Calculated properties

Q: What does GGA-PBEsol give for randomly distributed substitutional Nb on Ta sites in cubic Ta (Im-3m) (concentration of 25.0 per 100 host sites)?
A: The shortest distance from Nb to the nearest Nb is 2.79 Å, the shortest distance from Nb to the nearest Ta is 2.80 Å and the shortest distance from Ta to the nearest Ta is 2.79 Å.